compound & symmetry & system & theory & remark & result \\
\hline
In32P31N & P-43m & - & r²SCAN+rVV10 & - & net spin moment 0.00 Bohr magnetons per atom \\
hexagonal CdTe & - & - & the study of doping limits (r²SCAN+rVV10, against HSE06's band edges) & - & n-type pinning energy below the CBM -0.24 eV; p-type dopability limit above the valence band edge -0.37 eV; larger of the n-type and p-type doping limits -0.24 eV \\
Sc$_6$CoRu$_5$(011) & Immm, #71 & - & r²SCAN & on (011), with the saddle 0.83 eV below the gas & ΔE‡_diss from H$_2$O(g) (r²SCAN) 0.00 eV \\
Mn$_2$Fe$_4$Ga$_2$H(112) & P4/mmm, #123 & - & RPBE & on (112), C next to Fe, O to Ga and Mn & RPBE dissociative adsorption energy of CO$_2$ (adjacent fragments) -1.23 eV \\
Y$_7$In$_3$N$_2$ & Cmmm, #65 & - & r²SCAN+rVV10 & - & volumetric mass density 6.00 g/cm^3; energy above the lowest-energy combination of other phases 39 meV atom⁻¹; atomization energy per atom 5.07 eV atom⁻¹; electronic density of states at the Fermi level N(E$_F$) 0.39 per eV per atom \\
TbRhO3 & Pnma & - & r²SCAN & 4f moments left out & net spin moment 0.00 Bohr magnetons per atom \\
CdNb$_{15}$N$_{16}$ & Fmm2, #42 & dilute Cd impurity & r²SCAN & - & dissolution energy of the dopant 3.11 eV; dopant ΔH$_{sol}$ at saturation 3.11 eV; solute misfit volume ΔV 3.9 Å³; E$_b$ (solute–vacancy) 0.47 eV \\
GaSnS$_3$ & P-31m, #162 & - & r²SCAN+rVV10 & - & calculated smallest direct gap 1.11 eV \\
Cu$_2$HgSiTe$_2$Se$_2$ & C2, #5 & - & HSE06 & - & net spin moment 0.00 Bohr magnetons per atom \\
InSiS$_3$ & P-31m, #162 & scheme: MBD-FI, parts: layers & HSE06 without dispersion (on r²SCAN+rVV10's structures) & - & exfoliation energy (HSE06, no vdW correction) -2.6 meV Å⁻² \\
BaAl$_2$GeS$_6$ & P1, #1 & - & r²SCAN & - & formation energy from the elements -1.33 eV atom⁻¹ \\
Sr$_{16}$Mn$_7$Mo$_8$AsO$_{48}$ & P1, #1 & - & r²SCAN+U & - & net spin moment 0.00 Bohr magnetons per atom \\
CaPtSi & P2$_1$/c, #14 & - & r²SCAN & - & volumetric mass density 7.33 g/cm^3; energy above the lowest-energy combination of other phases 23 meV atom⁻¹; atomization energy per atom 5.19 eV atom⁻¹; electronic density of states at the Fermi level N(E$_F$) 0.21 per eV per atom \\
Sc$_5$Te$_2$ & C2/m, #12 & - & r²SCAN+rVV10 & - & atomic volume 23.5 Å^3/atom \\
LaPdP(10-12) & P6$_3$/mmc, #194 & - & r²SCAN & - & r²SCAN adsorption energy E$_{ads}$ of molecularly adsorbed H$_2$S -0.83 eV \\
pyrite-type PtP2 & Pa-3 & - & the study of doping limits (r²SCAN, against HSE06's band edges) & - & n-type pinning energy below the CBM -0.64 eV; p-type dopability limit above the valence band edge -1.22 eV \\
AgZn$_2$GaO$_4$ & I-42m, #121 & - & r²SCAN & - & G 28 GPa; Young's modulus (Y) 78 GPa \\
Cs$_2$O$_2$(011) & Immm, #71 & - & r²SCAN & - & E$_{ads}$ (H$_2$O, metal/metalloid ion site) -0.98 eV; E$_{ads}$ (NH$_3$, metal/metalloid ion site) -0.48 eV; H$_2$O adsorption energy minus NH$_3$ adsorption energy on a metal/metalloid cation -0.50 eV \\
ordered Ca$_4$Zr$_{0.125}$Ti$_{0.875}$N$_4$ & P1, #1 & - & r²SCANh & - & formation energy from the elements -1.34 eV atom⁻¹ \\
Hf$_3$Nb$_2$Ge$_3$ & P6$_3$/mcm, #193 & - & r²SCAN & - & atomic volume 18.1 Å^3/atom \\
Cu2Al2Te3Se & C2 & - & r²SCAN+rVV10 & no self-trapped carrier was found & E$_{ST}$(h⁺) 0.00 eV \\
Pd$_3$Cu & I4/mmm, #139 & neutral Pd vacancy, Pd-rich limit & r²SCAN & - & ΔE$_f$ 1.27 eV \\
PaSc$_3$Ru$_3$ & R3m, #160 & - & r²SCAN & - & net spin moment 0.00 Bohr magnetons per atom \\
Fe8Al & I4/mmm & - & r²SCAN & - & volumetric mass density 7.32 g/cm^3; energy above the lowest-energy combination of other phases 28 meV atom⁻¹; atomization energy per atom 4.61 eV atom⁻¹; electronic density of states at the Fermi level N(E$_F$) 0.62 per eV per atom \\